Calculated properties

| Compound | Space group | Case | Theory | Result |
|---|---|---|---|---|
| Pt3Sn | Pmmn | constrained to the Ni3Sn lattice | DFT (r2SCAN) | density of states within about 0.2 eV of the Fermi level 0.293 states/eV per atom |
| Y3Ru2Zn4 | C2/m | +2% biaxial strain in the (001) plane | hybrid DFT (HSE06) | density of states within about 0.2 eV of the Fermi level 0.469 states/eV per atom; energy relative to the unstrained cell 5.087 meV/atom; mean in-plane stress, positive in tension 2.054 GPa |